Q: What does DFT (PBEsol) give for a neutral cobalt antisite on the lanthanum site in LaRh2CoB (P4/mmm, No. 123) (30-atom simulation cell)?
A: The D(E) averaged from about 0.4 eV below to about 0.4 eV above E_F is 0.707 states/eV per atom, the spin polarisation near the Fermi level is -57.59 %, the net spin magnetic moment per cell is 8.802 μ_B and the max. atomic spin moment m_s is 2.312 μ_B.

Q: What does DFT-LDA give for Sr2Ca2Bi2S (I4/mmm, No. 139)?
A: The computed min. direct gap is 0.563 eV.

Q: What does r2SCAN+SOC give for ordered Mg1.75Cd0.25GeO4 (C222_1, No. 20) (mid pair) (remark: doubtful: it includes the strain energy of another functional's geometry)?
A: The defect–defect interaction energy (negative if attractive) is -0.179 eV.

Q: What does hybrid DFT (HSE06) give for HfAu (Pmma) (remark: doubtful: it relaxed to a cell whose proportions differ from the given one's by over 8%)?
A: The atomic volume is 19.5 Å3/atom.

Task: estimate the DFT (r2SCAN) result for Hf2TaSnS8 (P3m1, No. 156).
Answer: D(E) averaged from about 0.4 eV below to about 0.4 eV above E_F 0.191 states/eV per atom

Q: What does hybrid DFT (HSE06) give for the (110) surface of Mg2Sc2MnS6 (C2/m) (5.2 Å film)?
A: The max. atomic spin moment m_s is 4.548 μ_B.

Task: estimate the DFT (r2SCAN) result for Ba3IrC3N3 (0001) (P6_3/m, No. 176) (film thickness 8.6 Å).
Answer: work function 1.81 eV

Task: estimate the hybrid DFT (HSE06) result for TaRh2 (001) (Pnma, No. 62) (film thickness 12.3 Å).
Answer: D(E) averaged from about 0.2 eV below to about 0.2 eV above E_F 0.413 states/eV per atom